DFT results

We ran DFT (PBEsol) on AlBNP (R3m) and found that its electronic density of states near the Fermi level (within about 0.2 eV) is 0.273 states/eV per atom.